Computed values

CaAgF5 (space group P-1) by r²SCAN => formation energy per atom -2.5 eV atom⁻¹